r2SCAN+U+rVV10 shifted to the HSE06 gap predicts that TiGeO3 [R-3, #148] has a theoretical onset above band gap of 0.48 eV, an onset of direct absorption at 10 per μm of 3.01 eV, a direct absorption at 589 nm of 0.00 per μm and an efficiency of an ideal solar cell 0.5 μm thick by direct absorption of 11.7 %. r2SCAN+rVV10 shifted to the HSE06 gap predicts that Li2Pu2Br7 [P-1, #2] has a theoretical onset above band gap of 0.01 eV, an onset of direct absorption at 10 per μm of 0.70 eV, a direct absorption at 589 nm of 0.43 per μm and an efficiency of an ideal solar cell 0.5 μm thick by direct absorption of 13.1 %.